DFT results

DFT (r2SCAN) predicts that rhombohedral Sr$_4$CaH$_{10}$ [R$\bar{3}$m, rhombohedral] has a bandgap (r2SCAN, SOC not included) of 1.05 eV.